Simulation summary

Within rev-vdW-DF2//r2SCAN+rVV10, RuCp2 adsorbed on hydroxylated monoclinic HfO2(001), with 7.6 bridging OH per nm² (coverage 0.95 per nm², intact) (remark: not checked against measurements) is found to have an adsorption energy, negative when adsorption is favourable of -0.60 eV. Within RPBE, the H₂O/cubic TaN(100) adsorption system (bare surface, distorted) (undissociated, 0.65 molecules/nm²) (remark: the same calculation in r2SCAN+rVV10 missed its lab check; the thin slab distorts; the surface is metastable, as it has a lower form; at best metastable, as a reacted form is lower in r2SCAN+rVV10) is found to have an adsorption energy, negative when adsorption is favourable of -0.47 eV. Within r2SCAN+rVV10, adsorption system of Si₅H₁₂ on hydroxylated Al₂O₃(0001) (α phase), 15.3 bridging OH nm^-2 (undissociated, 0.73 molecules/nm²) (remark: not checked against measurements) is found to have an adsorption energy, negative when adsorption is favourable of -0.51 eV. Within HSE06-D3//r2SCAN+rVV10, InMe3 adsorbed on Ge(100)-(2×1), with one OH and one H on each dimer, and every OH on the same side of the row (undissociated, 0.78 molecules/nm²) (remark: not checked against measurements; at best metastable, as a reacted form is lower in r2SCAN+rVV10) is found to have an adsorption energy, negative when adsorption is favourable of -1.07 eV. Al(CH3)F2 adsorbed on Rh(211) was studied in r2SCAN+rVV10//rev-vdW-DF2 (remark: the same calculation in rev-vdW-DF2 missed its lab check; some starts fell apart, so it may be short-lived; the slab's lower magnetic state isn't used), where its surface binding energy of the adsorbate, E_b (negative if bound) equals -2.30 eV and its formation energy taking Al(s), CH₄(g), HF(g) and H₂(g) as the reference states equals -4.32 eV. SiH₂Br₂ on tetragonal MoSi₂(112) with Si termination was studied in r2SCAN+rVV10//rev-vdW-DF2 (remark: the same calculation in rev-vdW-DF2 missed its lab check), where its surface binding energy of the adsorbate, E_b (negative if bound) equals -0.49 eV and its ΔE_f (vs. HBr(g), SiH₄(g), H₂(g)) equals -2.08 eV. HfCp2Cl2 adsorbed on β-Si3N4(0001) with 6.0 F and 6.0 NH per nm² (undissociated, 0.67 molecules/nm²) was studied in ωB97M-V//r2SCAN+rVV10 (remark: not checked against measurements), where its adsorption energy, negative when adsorption is favourable equals -0.80 eV. Within rev-vdW-DF2, AlI adsorbed on Al-terminated θ-CuAl2(001) (remark: this method missed its lab check) is found to have a surface binding energy of the adsorbate, E_b (negative if bound) of -1.92 eV and a formation energy, ΔE_form, using solid Al, HI gas and H₂ gas as references of -1.43 eV.